{"compound": "CuAg₈Ga₂", "space_group": "C2/m, no. 12", "method": "r²SCAN", "ρλ along the worst axis [×10⁻¹⁶ Ω m²]": 12.3}
{"compound": "Nb₂WMo₆", "space_group": "C2/m, no. 12", "method": "r²SCAN", "ρλ along the worst axis [×10⁻¹⁶ Ω m²]": 8.43}
{"compound": "LaIr₂Al₃", "space_group": "P6/mmm, no. 191", "method": "r²SCAN", "ρλ along the worst axis [×10⁻¹⁶ Ω m²]": 31.7}
{"compound": "UAu₂Sn", "space_group": "I4/mmm, no. 139", "method": "r²SCAN", "ρλ along the worst axis [×10⁻¹⁶ Ω m²]": 29.0}
{"compound": "Zr₂W₃Si₄", "space_group": "Pnma, no. 62", "method": "r²SCAN", "ρλ along the worst axis [×10⁻¹⁶ Ω m²]": 40.2}
{"compound": "Sc₂GeN", "space_group": "R-3m, no. 166", "method": "r²SCAN", "ρλ along the worst axis [×10⁻¹⁶ Ω m²]": 49.8}
{"compound": "Y₅AlBi₂", "space_group": "Pbam, no. 55", "method": "r²SCAN+rVV10", "ρλ along the worst axis [×10⁻¹⁶ Ω m²]": 83.5, "transport spin polarization P_t [%]": -15}
{"compound": "MgAg₂ZnGa₂", "space_group": "P2₁/m, no. 11", "method": "r²SCAN", "ρλ along the worst axis [×10⁻¹⁶ Ω m²]": 23.0}
{"compound": "MnTa6C3S6", "space_group": "C2/m", "method": "r²SCAN", "ρλ along the worst axis [×10⁻¹⁶ Ω m²]": 188}
{"compound": "Ba4GdMn3O12", "space_group": "R-3m", "method": "r²SCAN+U", "ρλ along the worst axis [×10⁻¹⁶ Ω m²]": 154, "transport spin polarization P_t [%]": 99}
{"compound": "BaCuAgSn₂", "space_group": "I-4m2, no. 119", "method": "r²SCAN", "ρλ along the worst axis [×10⁻¹⁶ Ω m²]": 17.4}
{"compound": "Ag14AuAl", "space_group": "Amm2", "method": "r²SCAN", "ρλ along the worst axis [×10⁻¹⁶ Ω m²]": 12.3}
{"compound": "Ca2Ni15Al2", "space_group": "R-3m", "method": "r²SCAN", "ρλ along the worst axis [×10⁻¹⁶ Ω m²]": 15.2, "transport spin polarization P_t [%]": 58}
{"compound": "YCo2Al5", "space_group": "Immm", "method": "r²SCAN", "ρλ along the worst axis [×10⁻¹⁶ Ω m²]": 18.0}
{"compound": "La4GaGe2", "space_group": "I-42d", "method": "r²SCAN", "ρλ along the worst axis [×10⁻¹⁶ Ω m²]": 38.3}
{"compound": "Hf2Se3", "space_group": "C2/m", "method": "r²SCAN", "ρλ along the worst axis [×10⁻¹⁶ Ω m²]": 27.0}